orthorhombic MgZn3O4 (space group #38), N-on-O substitution (next to 1 Mg and 3 Zn), substituted fraction x = 1/16 by PBE+D4 => net spin moment of the cell 1 μB, largest spin moment on one atom 0.508 μB
B20 MnSi (space group P213), (001) surface, 8.9 Å film by MACE-MPA-0 (machine-learned potential) => surface energy 2.0 J/m²
rhombohedral Mg3AlSi8 (space group #166) by PET-OMat-S (machine-learned potential) => shear modulus (Hill average) 36.58 GPa, Young's modulus (Hill average) 91.72 GPa, elastic constant C11 127.7 GPa, elastic constant C12 42.49 GPa, elastic constant C13 29.11 GPa, elastic constant C33 106.2 GPa
orthorhombic SnMgO2 (space group #39) by rev-vdW-DF2 => lattice constant a 10.41 Å, lattice constant b 4.526 Å, lattice constant c 4.533 Å, density 5.445 g/cm³, mean distance to the nearest neighbour 2.063 Å, mean spacing of the layers 10.41 Å
trigonal Ga2AlAs2Sb (11-20) surface (space group #156), 10.3 Å thick by TPSS => electron affinity 4.2 eV
orthorhombic CoNiSi2 (010) surface (space group #26), 11.5 Å thick by PBEsol => surface energy 3.3 J/m²
rhombohedral Al2O3 (space group #148), Ce-on-Al substitution (site 2 of 3), substituted fraction x = 1/16 by mBJ => net spin moment of the cell 1 μB, largest spin moment on one atom 0.858 μB
tetragonal TiSiO4 (space group #119), neutral Ti self-interstitial, -1.5% biaxial epitaxial strain on (001) (ordered-phase indexing), 24-atom simulation cell by PBE+U => net spin moment of the cell 2 μB, largest spin moment on one atom 2.110 μB
monoclinic Pd2AsPBr2 (space group #4) by PBE => formation energy -0.2 eV per atom
cubic MnS2 (001) surface (space group #227), 7.0 Å thick by PBEsol => mean distance to the nearest neighbour 2.229 Å, distance between the film's outermost nuclei 4.612 Å, shortest distance between two atoms 2.182 Å
CaCuO2 (space group P4/mmm), neutral Ca-on-Cu antisite, 32-atom cell by AM05 => density of states within about 0.4 eV of the Fermi level 0.163 states/eV per atom
CdI2-type HfS2, two-dimensional (2D) nanosheet, layer count 3 by rVV10 => ionization potential 6.5 eV
2H-GaS, two-dimensional (2D) nanosheet, layer count 4 by HSE06@PBE => electron affinity 3.8 eV
beta-InSe, two-dimensional (2D) nanosheet, layer count 2 by PBE+D3(BJ) => mean distance to the nearest neighbour 2.655 Å, height between the outermost atoms 13.77 Å, mean spacing of the layers 8.391 Å
cubic Co (110) surface (space group #225), 8.7 Å thick by LDA => density of states within about 0.2 eV of the Fermi level 1.133 states/eV per atom, spin polarisation near the Fermi level -66.86 %, largest spin moment on one atom 1.790 μB
tetragonal ZrO2 (100) surface, 7.2 Å thick by PBE (remark: doubtful: the cells may differ in a second way, such as a distortion that only some of them made, so their differences needn't come from the stated change) => electron affinity 2.6 eV [lab value: ZrO2 (phase not stated): electron affinity 2.4 eV]